Simulation summary

calcium metagermanate (CaGeO₃) (C2/c, no. 15), (001) surface, 8.0 Å thick film | MS0 | electron affinity χ 3.3 eV
CaBi2O4 (C2/m), (001) surface, 18.3 Å film | HSE03 | electron affinity χ 3.2 eV
HgCd₃O₄ (Pmn2₁, no. 31), (110) surface, 9.6 Å thick film | r2SCAN+D3(BJ)-ATM | electron affinity χ 5.4 eV
BiCaO₂I (I4mm, no. 107), (100) surface, 4.0 Å thick film | r2SCAN | electron affinity χ 2.9 eV
Rb2PdO2 (Immm), (010) surface, 12.3 Å film | r2SCAN+D3(BJ)-ATM | electron affinity χ 1.4 eV
Hg₃BeS₄ (I4̄2m, no. 121), (100) surface, 11.2 Å thick film | r2SCAN+D3(BJ) | electron affinity χ 5.5 eV
ScCuOS (P4/nmm), (101) surface, 13.2 Å film | LDA | electron affinity χ 3.5 eV
TlGeF₂Br (P2₁/m, no. 11), atomically thin sheet, 1 monolayer | HISS+SOC (remark: doubtful: the cell may not be fully relaxed) | electron affinity χ 2.6 eV
Na3Tl2Br5 (C2/m), (100) surface, 6.3 Å film | PBEsol | electron affinity χ 3.0 eV
BeCdSe2 (Pmc21), (010) surface, 20.9 Å film | HSE06 | electron affinity χ 3.3 eV
HgMgTe₂ (Pmn2₁, no. 31), (100) surface, 4.6 Å thick film | PBEsol | electron affinity χ 3.5 eV
In₂Co (I4/mcm, no. 140), (101) surface, 4.2 Å thick film | LDA | electron affinity χ 4.2 eV
Ag₃LiCl₄ (I4̄2m, no. 121), (100) surface, 8.7 Å thick film | HSE06 | electron affinity χ 4.6 eV
LaSeO3F (P21/m), (010) surface, 14.7 Å film | r2SCAN (remark: doubtful: the cells may differ in a second way, such as a distortion that only some of them made, so their differences needn't come from the stated change) | electron affinity χ 2.2 eV
GaVO₃ (Cmcm, no. 63), (010) surface, 18.1 Å thick film | HSE06 (remark: not the ground state; doubtful: the cells may be in different spin or electronic states, so their differences needn't come from the stated change) | electron affinity χ 2.4 eV
LiNbWO6 (P-421m), (100) surface, 7.0 Å film | sX-LDA | electron affinity χ 5.1 eV
SnCaS₂ (P4/nmm, no. 129), (001) surface, 11.4 Å thick film | r2SCAN | electron affinity χ 3.1 eV
ZnRbP (P6₃/mmc, no. 194), (112̄0) surface, 4.1 Å thick film | HSE06 | electron affinity χ 1.3 eV
ZnCd₃S₂Se₂ (Amm2, no. 38), (010) surface, 15.8 Å thick film | PBEsol | electron affinity χ 4.1 eV
germanium oxide (GeO₂) (C2/m, no. 12), (001) surface, 19.6 Å thick film | HSE06 | electron affinity χ 5.1 eV
MgH2OCl2 (Pnma), (100) surface, 13.2 Å film | TASK | electron affinity χ 0.4 eV
CdHg2S3 (Cmc21), (100) surface, 6.2 Å film | MS1 | electron affinity χ 3.9 eV
gallium(III) arsenate (GaAsO₄) (C222₁, no. 20), (110) surface, 10.0 Å thick film | optPBE-vdW | electron affinity χ 5.2 eV
Sc₂SbAsSTe₅, atomically thin sheet | revTPSS (remark: doubtful) | electron affinity χ 4.7 eV